Calculated properties

[DFT (PBEsol)] Zr2RhZn (space group #225): volume = 17.6 Å3/atom
[r2SCAN meta-GGA] NiRu2Al3 (space group #164): density = 7.435 g/cc, mean NN distance = 2.521 Å, length of lattice vector a = 4.165 Å, lattice constant c = 5.080 Å, avg. NN distance at the Ru site (8 neighbors) = 2.546 Å
[r²SCAN+rVV10] Ge4I3Br5 (space group Cm): density = 4.606 g/cc, mean NN distance = 2.746 Å, length of lattice vector a = 14.10 Å, b = 8.274 Å, lattice constant c = 6.624 Å, conventional unit cell angle β = 92.32 degrees
[sX-LDA] LaAlPAs (space group #160), on the lattice of TlAlPAs: theoretical energy band gap = 1.25 eV
[r²SCANh] In4As2NP (space group #8): theoretical energy band gap = 0.20 eV
[MACE-MPA-0 (machine-learned potential)] ordered Mg0.25Zn0.75O (space group #63): ΔE_f = -1.85 eV per atom
[HISS] Mg2HgZnS4 (space group P3m1), at 4 GPa: theoretical energy band gap = 2.77 eV
[DFT (PBEsol)] CuInSiO4 (space group #74): ΔE_f = -1.71 eV per atom
[HISS] Sr2ZrAlO6 (space group Fm-3m), on the lattice of Sr2TiAlO6: theoretical energy band gap = 0.00 eV
[r2SCAN meta-GGA] LuCoBN (space group #129), on the lattice of YCoBN: phonon-limited basal-plane resistivity at 300 K = 16.60 μΩ cm, phonon resistivity ρ_ph parallel to c at T = 300 K = 20.73 μΩ cm, electron-phonon coupling constant λ = 0.124, conduction-electron mean free path at 300 K = 20.91 nm
[optB88-vdW] YScTe (space group #129): volume = 25.3 Å3/atom
[optB88-vdW] TiSnPtS6 (space group P3m1), +1.8% shear strain between [1-100] and [11-20]: tangential stress = 0.951 GPa